Task: estimate the r2SCAN+rVV10 result for nitrogen trifluoride (NF3) (space group I-43m, #217).
Answer: mass density 2.08 g/cm³ and cohesive energy per atom 2.39 eV per atom

Task: estimate the r²SCAN result for AgGaOS (space group P21/c, #14).
Answer: mass density 5.11 g/cm³, formation energy ΔEcp relative to the most competing phases 103 meV per atom and cohesive energy per atom 3.89 eV per atom

Task: estimate the rev-vdW-DF2 result for ZnAs2Cl2 (space group R-3m, #166).
Answer: mass density 4.02 g/cm³ and formation energy ΔEcp relative to the most competing phases 39 meV per atom

Q: What does r²SCAN give for Mg6Pd3Sn (space group P4/mmm, #123)?
A: The mass density is 5.26 g/cm³, the formation energy ΔEcp relative to the most competing phases is 51 meV per atom, the cohesive energy per atom is 3.05 eV per atom and the density of states at the Fermi level is 0.33 per eV per atom.

Q: What does r²SCAN give for CdGa3SiP5 (space group C2221)?
A: The mass density is 4.06 g/cm³, the formation energy ΔEcp relative to the most competing phases is 21 meV per atom and the cohesive energy per atom is 3.53 eV per atom.

Task: estimate the r²SCAN result for ZnBeO2 (space group P-4m2).
Answer: mass density 4.86 g/cm³ and cohesive energy per atom 4.94 eV per atom

Task: estimate the r2SCAN+rVV10 result for Cu11CoIn4S16 (space group P-4m2, #115).
Answer: mass density 4.75 g/cm³, formation energy ΔEcp relative to the most competing phases 27 meV per atom, cohesive energy per atom 3.91 eV per atom and density of states at the Fermi level 0.59 per eV per atom

Task: estimate the r2SCAN+D4 result for Mo2Si3As3SeS3 (space group P-6, #174).
Answer: mass density 4.34 g/cm³ and formation energy ΔEcp relative to the most competing phases 35 meV per atom